First-principles data

| crystal | space group | system | method | remark | result |
|---|---|---|---|---|---|
| H₃O⁺-assisted hydrolysis of ScCl₂(H₂O)–OSc(OH)₂(H₂O) (a cluster mimicking Sc₂O₃) at the Sc–O bond in water | - | 3 further explicit waters, etchant at 1 mol/L, hydrolysis | PBE0-D3(BJ)/SMD//B3LYP-D4 | this method missed its lab check; the change with temperature is unreliable; the metal has fewer neighbors than in many solids, so may react far more easily than its film; the metal may hold too few waters; ωB97M-V's barriers on metals are below measured ones; forms with a further bridge, which can be much lower, were left out | lg(k/s⁻¹) per bond from Eyring theory at 80 °C and c(etchant) = 1 mol/L 5.3; lg(k/s⁻¹) per bond from Eyring theory at 160 °C and c(etchant) = 1 mol/L 6.5 |
| adsorbate-free Ir(111) surface | - | ordered monolayer of the alcohol C10H5F17O (R-OH → RO* + ½ H2, R = 1H,1H,2H,2H-perfluorodecyl), 2.62 molecules per nm², 1 per cell | optB88-vdW on rev-vdW-DF2 geometries | not checked against measurements; noisy by about 0.05 eV | substrate workfunction (WF) before SAM deposition 5.78 eV |
| HfO₂ | Pca2₁, orthorhombic | nearest-neighbor C_O–C_O pair, charge +1, spin 1/2, on the O site with 4 Hf at a mean 2.18 Å and the O site with 4 Hf at a mean 2.18 Å, about C1 symmetry, nucleus: C with 1 C at 1.31 Å and 4 Hf at 2.23 to 2.58 Å, part of the defect and with the most spin | HSE06 | the electron may be partly the host's own | A(¹³C) principal value (smallest in magnitude) -21.5 MHz; intermediate-magnitude principal value of the ¹³C hyperfine tensor -21.9 MHz; largest-magnitude principal value of the ¹³C hyperfine tensor 62.6 MHz; core-polarization correction to the ¹³C Fermi-contact hyperfine coupling -31.0 MHz |
| amorphous oxide of Ga and Zn in the atomic ratio 2:1 | - | Zn atom (bonded to 4 O at 1.91 to 2.06 Å), defect-free, quenched sample 8 | HSE06 on r2SCAN geometries | such values missed their lab check; a learned potential made the glass | ⁶⁷Zn NQCC (C_Q) 36.5 MHz |
| pristine MgO (100) facet | - | F atom (bonded to 2 Mg of the surface) of reacted XeF2 (split into Xe (with no bond to the surface) and 2 × F (on Mg)), coverage 0.71 per nm² | PBEsol ΔSCF on r2SCAN+rVV10 geometries | not checked against measurements; other products may be lower | F 1s XPS chemical shift referenced to the F atom bonded to Xe in the free XeF₂ molecule -3.68 eV |
| hydroxylated α-cristobalite SiO₂(101) (single silanols, 4.9 OH/nm²) | - | loss peak (mostly the O-H stretch of OH bonded to Y) in the infrared difference spectrum (after less before, reacting groups only, field normal to the surface, 20 cm-1 line width) of the step Y-O-H* + HfCl4 → Y-O-HfCl3* + HCl (earlier: YCp3 binds at O-H and loses Cp as CpH, then H2O replaces the grafted group's Cp with OH, releasing CpH (twice)), 1.6 nm² cell | r2SCAN+rVV10 | such values missed their lab check in r2SCAN+rVV10; one OH had gained or lost an atom beforehand, which the equation doesn't show; noisy force constants; the product may have lower forms | harmonic frequency 3922 cm^-1 |
| alpha-Al2O3 | R-3c | C on Al's site next to Si on Al's site, charge +1, spin 1/2, about C3 symmetry, nucleus: O with 1 C at 1.39 Å and 3 Al at 1.97 to 2.17 Å, 1.39 Å from the atom with the most spin, mean of 3 alike | HSE06 | - | ¹⁷O HFC principal value Aii (lowest in magnitude) -0.19 MHz; principal component of A(¹⁷O) with the second-largest magnitude -3.07 MHz; ¹⁷O principal hyperfine coupling constant (largest in magnitude) -42.5 MHz; core-polarization contribution to the ¹⁷O isotropic hyperfine coupling constant 8.12 MHz |
| non-crystalline In–Ga–Zn oxide with [In]:[Ga]:[Zn] = 10:1:1 | - | O atom (bonded to 2 In and 1 Zn; 2.89 Å from the defect) at an O vacancy with one H 2.6 Å away (charge -1; as H on metal; the missing O was bonded to 3 In; the metals nearest to the vacant site are In at 1.9 Å, In at 2.2 Å, In at 2.3 Å, In at 2.9 Å and Zn at 3.2 Å) | HSE06 on r2SCAN geometries | such values missed their lab check; a learned potential made the glass; it may ionize in a larger cell; metals trap two of the electrons, and in HSE06 such forms are almost never as stable as charge +1 | nuclear quadrupole coupling constant C_Q of ¹⁷O 5.08 MHz |
| MFM capacitor at V = 0 (film: Pca21 Hf₀.₅Zr₀.₅O₂ (001), both electrodes: IrO₂ (100) with O termination) | - | 8 cation planes thick, ordered alloy, rutile IrO2 strained to fit the film, abrupt single-domain model, polarization counted from cubic fluorite, with 1 O removed for each outermost cation at its top interface, polarized away from the top interface | r2SCAN+rVV10 | not checked against measurements; an electrode reconstructed; the reference film became distorted at an interface | change in electron barrier height at the top interface relative to the stoichiometric interface -1.22 eV |
| Al₃Sc | Pm3̄m, cubic | L12 structure, under a constant hydrostatic tension of 2 GPa, in tension along [100], other stresses relaxed, stress and strain counted from the hydrostatic state | r²SCAN | past the first instability in r2SCAN | [010] lateral strain at a longitudinal tensile strain of 27.5% -2.9 %; [010] lateral strain at a longitudinal tensile strain of 30% -3.0 %; [010] lateral strain at a longitudinal tensile strain of 32.5% -3.2 %; [010] lateral strain at a longitudinal tensile strain of 35% -3.5 % |
| wurtzite AlN | - | nearest-neighbor Hᵢ–Ca_Al pair, net spin 0 μB at charge 0 and 1 μB at charge -1, in a metastable form at charge -1 | HISS | one charge is never the lowest (negative U); one vibration describes it poorly; the carrier changes its orbital on the way; such barriers missed their lab check, and real ones can be far lower | classical hole-capture energy barrier from the crossing of the configuration-coordinate curves, initial charge -1 0.85 eV |
| polar orthorhombic (Pca21) Hf0.5Zr0.5O2 with Y on 6.25% of the cation sites and P on 6.25% of the cation sites | - | stress-free, one quasi-random Hf14Zr14Y2P2O64 cell, single domain, axis 1 the long one and 3 along the polarization as counted from fluorite | HSE06 | not checked against measurements | C11 249 GPa; C22 301 GPa; C33 326 GPa; C23 118 GPa; C13 87 GPa; C12 85 GPa |
| clean GaAs(001) with the β2(2×4) reconstruction | - | reaction Sb(CH3)3(g) → Sb(CH3)2* + CH3* (dissociative adsorption; Sb(CH3)2 goes to the As atom and CH3 to the Ga atom) at a threefold atom at the trench's edge and the dimer atom that it bears (bare Ga and bare As), 2.55 nm² cell | RPBE//r2SCAN+rVV10 | not checked against measurements | energy of adsorption before reaction, with negative values for bound states -0.21 eV; reaction energy ΔE, separated reactants → product -0.29 eV |
| interstitial oxygen near the interface between amorphous SiO₂ and amorphous InGaZnO₄ in model 2 | - | 0.4 Å into the amorphous SiO2 from interface 2, bonded to 2 O at charge +2, bonded to 1 Si + 2 Zn at charge -2 | r²SCAN | one site in one model; includes a wider rearrangement of the stack; the same calculation in HSE06 missed its lab check | trap energy ET − EV for the 0/-1 transition, with respect to the a-InGaZnO₄ valence band 0.46 eV |
| amorphous oxide of In and Zn in the atomic ratio 2:1 | - | O atom (bonded to 4 In at 2.19 to 2.29 Å), defect-free, quenched sample 7 | HSE06 on r2SCAN geometries | such values missed their lab check; a learned potential made the glass | nuclear quadrupole coupling constant C_Q of ¹⁷O -2.12 MHz |
| Pd₂Si | P6̄2m, hexagonal | Sn_Pd, the lowest of the inequivalent sites | PBEsol on r2SCAN geometries | not checked against measurements | Sn impurity formation energy, referenced to bulk Sn and bulk Pd 1.57 eV |
| metathesis reaction ReCl₅ + SiH₂I₂ → ReCl₄I + SiH₂ClI in the gas phase | - | - | transition-state theory with Eckart tunneling on PW6B95-D3(BJ)//ωB97X-D3(BJ) (ωB97X-V for some structures) | not checked against measurements; strong spin-orbit coupling is left out | log10(k∞/cm³ molecule⁻¹ s⁻¹) at 100 °C -21.2; log10(k∞/cm³ molecule⁻¹ s⁻¹) at 200 °C -20.0; log10(k∞/cm³ molecule⁻¹ s⁻¹) at 300 °C -19.1; log10(k∞/cm³ molecule⁻¹ s⁻¹) at 400 °C -18.5 |
| Ti on W's site in free-standing monolayer WSe2 (2H) under 2% biaxial tension | - | - | HSE06 | such values missed their lab check | (+1/0) thermodynamic transition level above the valence band edge -0.06 eV; (+1/0) thermodynamic transition level below the conduction band edge 1.85 eV; defect level ε(+1/0) with respect to the vacuum level -5.62 eV; (0/-1) thermodynamic transition level above the valence band edge 0.78 eV; (0/-1) thermodynamic transition level below the conduction band edge 1.01 eV; defect level ε(0/-1) with respect to the vacuum level -4.78 eV |
| a-InGaZnO₄ (low density, 4.75 g/cc) | - | H atom (neighbours Ga at 1.62 Å (which has 3 O), Zn at 1.90 Å (3 O); nearest O at 2.66 and 2.79 Å) at an O vacancy holding two H (charge 0; as two H on metals; the missing O was bonded to 1 In and 3 Zn; nearest metals Zn at 1.8 Å, In at 1.9 Å, Zn at 2.0 Å, Zn at 3.2 Å and Zn at 3.2 Å) | HSE06 on r2SCAN geometries | such values missed their lab check, which had only other elements; a learned potential made the glass; includes a lasting rearrangement of the glass | quadrupolar coupling C_Q(²H) 0.080 MHz; EFG tensor asymmetry 0.05 |
| solid Hf(C15H28N3)(NMe2)3 (C15H28N3 has SMILES CN(C)C(=NC1CCCCC1)[N-]C1CCCCC1) | - | molecular crystal, space group P21/c, 4 formula units per primitive cell, hypothetical packing copied from the Ti analogue | PBE0-D4//rev-vdW-DF2 | the same calculation in rev-vdW-DF2 missed its lab check on differences between like compounds | electronic sublimation energy (no vibrational corrections) 117.5 kJ mol⁻¹; sublimation enthalpy at 298 K from the static energy with a −2RT correction 112.5 kJ mol⁻¹; D4 vdW part of the vibrationless sublimation energy 140.2 kJ mol⁻¹ |
| TiN(111), with a full layer of NH in the places of the next N | - | N atom (in C4H12NSi; bonded to 2 C and Si) of the adsorbed product of the step N-H* + SiH2(NEt2)2 → N-SiH2(NEt2)* + HNEt2, coverage 1.08 per nm² | RPBE ΔSCF on r2SCAN+rVV10 geometries | not checked against measurements; an idealized termination; the product may have lower forms; the hole is probably overscreened in this small cell | core-level N 1s binding-energy shift (relative to N bonded to 2 C and Si in gaseous SiH2(NEt2)2, after adding the adsorbate-free surface's work function) -1.82 eV |
| hydrolytic cleavage of the silicon–oxygen bond of the SiO₂ model compound SiF₃-OSiH₃ by H2O in an aqueous medium | - | 4 further explicit waters, in pure water, an alternative to the lowest path found, associative path | ωB97M-V/C-PCM//B3LYP-D4 | this method missed its lab check | overall free-energy barrier ΔG‡ (25 °C, largest climb from the reactants or any earlier minimum) 39.1 kJ mol⁻¹ |
| MgF₂ (110) surface | - | ligand transfer F* + AlCl(CH3)2 → CH3* + AlFCl(CH3), which hands CH3 to a top Mg atom (originally bonded to 5 F), 1.58 nm² cell | r2SCAN+rVV10 | this method missed its lab check on barriers; a higher saddle may lie on the way; a lower path may exist; the barrier may be largely the molecule's release from another site; the saddle may be that of another motion | forward activation barrier starting from the adsorbed reactant 1.60 eV; transition state energy with respect to the separated reactants -0.37 eV; reverse activation barrier relative to the adsorbed products 0.34 eV |
| a bilayer of ZrSSe (Se-Zr-S from the bottom) on SnSe2 sliding from AbC AcB to AbC BaC stacking | - | sites lettered from the bottom, anions in capitals, strained to a common lattice | rev-vdW-DF2 | not checked against measurements | lattice constant 3.772 Å; change in the electrostatic potential discontinuity, top-side minus bottom-side vacuum -146.4 mV; 2D ferroelectric polarization (half the magnitude of the out-of-plane dipole change per area on switching) 0.648 pC/m |